DFT results

the reaction SiH2I2* → SiHI2* + H* on Si-terminated Mo3Si(110) precovered with 8.9 Si per nm², 1.35 nm² cell / optB88-vdW//rev-vdW-DF2 (remark: the same calculation in rev-vdW-DF2 missed its lab check on clean surfaces' barriers; an adsorbed state may be short-lived; DFT didn't follow the whole path) / E$_a$,rev (from separately adsorbed products) 1.00 eV
Mo(100) slab with a single Ir-for-Mo substitution at 4.6 Å depth / rev-vdW-DF2 / signed vertical distance of Ir above the clean slab's top atoms -4.62 angstrom / Ir off-centering distance 0.03 angstrom / nearest Ir–Mo separation 2.76 angstrom / partial charge on Ir from Bader analysis -1.21 e / maximum displacement of the host atoms 0.06 angstrom
Cl_O-doped cubic SrTiO$_3$ (Pm-3m) at 1.23% O-site occupancy (6.2×10^20 cm^-3), periodic array of neutral dopants, at the undoped r2SCAN lattice / DFT-r2SCAN (remark: not checked against measurements; forms that distort the whole host were lower) / mean normal strain (ε$_{xx}$ + ε$_{yy}$ + ε$_{zz}$)/3 on freeing the cell 0.329 % / relative change in lattice parameter per unit dopant concentration 5.30 Å3 / computed lattice-strain component of ΔE$_g$ upon doping -0.022 eV
zirconium trialuminide [I4/mmm], isolated [100] wire in vacuum, 0.81 nm in diameter,, D023 structure, 12 atoms per repeat, as Al9Zr3 / RPBE on rescaled r2SCAN geometries (remark: not checked against measurements) / excess energy with respect to bulk at 0 K 0.938 eV atom⁻¹ / excess energy normalized by the nominal surface area at 0 K 1.73 J/m2
diamond-cubic Ge [Fd-3m], N on Ge's site next to Si on Ge's site, at the measured lattice, charge 0, spin 1/2, about Cs symmetry, nucleus: Ge with 3 Ge at 2.44 to 2.45 Å, with the most spin / PBEsol on HSE06 geometries (remark: the isotropic part lacks core polarization) / ⁷³Ge isotropic HF parameter a -88.2 MHz / ⁷³Ge dipolar hyperfine constant T (A∥ = a$_{iso}$ + 2T) -14.4 MHz
cubic Y2O3 [Ia-3], Ca on Y's site next to Si on Y's site, in its lowest form at each charge / DD-r2SCAN (remark: the supercell may bias an open shell's anisotropy; not checked against measurements) / lowest principal elastic dipole moment at charge +1 and E$_F$ = E$_v$ (positive sign: defect expands the lattice) -11.3 eV / middle eigenvalue of the elastic dipole tensor, charge state +1, E$_F$ at the valence band maximum (positive for lattice expansion) -8.9 eV / largest principal value of the elastic dipole tensor in charge state +1 with the Fermi level at the VBM (positive for lattice expansion) -5.9 eV
nickel monoaluminide [Pm$\bar{3}$m], in tension along [221], other stresses relaxed / RPBE / true stress at 1% elongation 2.14 GPa / true stress at 2.5% elongation 5.16 GPa / true stress at 5% elongation 9.58 GPa / true stress at 7.5% elongation 13.1 GPa
reaction dmap* → CH3CHCH2N(CH3)CH3* + O* on Al/Cu-terminated θ-CuAl2(101), dmap: 1-dimethylamino-2-propoxide / harmonic transition-state theory on rev-vdW-DF2 (remark: this method missed its lab check on barriers; the barrier may be too low, as DFT didn't follow the whole path) / log10 k$_f$(200 °C) in s⁻¹ 2.2 / log10 k$_f$(300 °C) in s⁻¹ 4.1 / log10 k$_f$(400 °C) in s⁻¹ 5.5 / log10 of the reverse reaction rate per site in s⁻¹ at unit coverages and 300 °C -2.4
vertically stacked bilayer of HfSSe over HfS$_2$ (HfSSe ordered S-Hf-Se from below) at the midway point between AbC AcB and AbC BaC stacking, sites lettered from the bottom, anions in capitals, strained to a common lattice / HSE06-D3(BJ) on r2SCAN+rVV10 geometries (remark: not checked against measurements) / potential step (top vacuum minus bottom vacuum) -28.4 mV
bulk nickel [Fm-3m], etch reaction Ni(s) + 2 Htfac(g) → Ni(tfac)2(g) + H2(g) (tfac = trifluoroacetylacetonate) / r2SCAN+rVV10 (remark: another spin state is close in energy) / overall reaction energy, normalized per atom removed 0.31 eV
MoSi2 [I4/mmm], S trapped at a vacancy of Si / RPBE on rescaled r2SCAN geometries (remark: not checked against measurements) / log10 of the vacancy concentration per host atom required to trap 50% of the S at 100 °C -90.0 / log10 of the vacancy concentration per host atom required to trap 50% of the S at 400 °C -49.9 / log10 of the vacancy concentration per host atom required to trap 50% of the S at 800 °C -31.2
N-decorated O vacancy near the interface of amorphous Al$_2$O$_3$ on amorphous InGaZnO$_4$, 1.4 Å into the amorphous Al2O3 from interface 2 / DFT-HSE06 (remark: one site in one model; the passivant doesn't stay bonded at the defect) / net spin moment, q = +4 1 μB / shortest bond length of the N atom, to O, charge state +4 1.308 angstrom / intrinsic atomic orbital (IAO) partial charge of N in charge state +4 0.14 e / Hirshfeld spin on the main spin-bearing atom, N, q = +4 0.65 μB